Simulation summary

With MS-PBEl, we obtain for BaGa2SnO6 in P4/mmm a DOS within ~0.2 eV of EF of 0.360 states/eV per atom.
Calculations on TiVCSi in P-3m1, #164 (-1.6% uniaxial strain along [0001]) with PBEsol yield a DOS within ~0.2 eV of EF of 0.418 states/eV per atom, a strain energy of 2.534 meV per atom and a σ (uniaxial, tension positive) of -4.579 GPa.
With PBEsol, we obtain for CuAg5Sn2 in Pm, #6 (-1% uniaxial strain along [001]) a DOS within ~0.2 eV of EF of 0.263 states/eV per atom.
With PBEsol, we obtain for Ti3Sn in Pm-3m, #221 a DOS within ~0.2 eV of EF of 1.465 states/eV per atom, a G_Hill of 36.44 GPa, a VRH Young's modulus of 99.53 GPa, an elastic stiffness coefficient c11 of 132.0 GPa, an elastic stiffness coefficient c12 of 118.9 GPa and an elastic stiffness coefficient c44 of 92.49 GPa.